* Cd1 Cl4 Zn1 [C2/m], atomically thin sheet, 2L: HSE06@PBE calculated electronic band gap 5.32 eV
* F1 Li1(001) surface, 16.0 Å slab: GGA-PBE calculated electronic band gap 7.09 eV; vs measured: bulk F1 Li1 (rock salt, Fm-3m): band gap 13.7 eV (mostly low-temperature values)
* Al1 N1, atomically thin sheet: HSE06@PBE calculated electronic band gap 4.08 eV
* Cr1 N3 Ti2 [Immm]: HSEsol calculated electronic band gap 0.00 eV